BaIr2As2 (space group I4/mmm, tetragonal)
functional: SCAN+rVV10
formation energy: -0.76 eV atom⁻¹

Ca2ICl3 (space group Cm, monoclinic)
functional: PET-MAD-S 1.6+D3(BJ) (machine-learned potential)
mean atomic volume: 31.3 A^3/atom

TiZr3Ga2 (space group Fmm2, orthorhombic), in the HfZr3Ga2 lattice
functional: r2SCAN meta-GGA
mean nearest-neighbor separation: 2.810 angstrom
mean bond length between the Ti site and its 15 nearest neighbours: 3.252 angstrom

Mg2HgN2 (space group I4/mmm, tetragonal)
functional: HSE06 hybrid DFT
remark: doubtful
calculated Eg^dir: 0.519 eV